With GGA-PBEsol, we obtain for Ga3PAsSb [Imm2, no. 44] ([001] axis strained uniaxially by -1.2%) (remark: doubtful: the gap is so narrow that the bands may be inverted) a hole effective mass (harmonic mean over directions) of 0.073 m0.
Calculations on Co15Al4 [P4/mmm, no. 123] with GGA-PBEsol yield an electronic density of states near the Fermi level (within about 0.4 eV) of 1.468 states/eV per atom, a spin polarisation in the vicinity of the Fermi level of -66.27 % and a maximum local spin moment of 1.791 Bohr magnetons.
Calculations on Fe4CoPt3 [I4/mmm, no. 139] (under biaxial strain of +2.4% in the (001) plane) with EAM (force field) yield an average volume per atom of 12.3 Å3/atom.
With LAK, we obtain for Fe2AsSb [Amm2] a total magnetic moment per atom of 1.03 μ_B/atom.